formula, symmetry, functional, formation enthalpy [eV per atom], lab value
GeMoO4, Cc, r²SCAN, -1.94, -
Cr3O4, I41/amd, r2SCANh, -2.33, Cr3O4 (phase not stated): formation enthalpy = -1417.5 kJ/mol (298 K)
VPd2Cu, I4/mmm, r²SCAN, -0.24, -
Rh2Mg2O5, Cmcm, r²SCAN, -1.74, -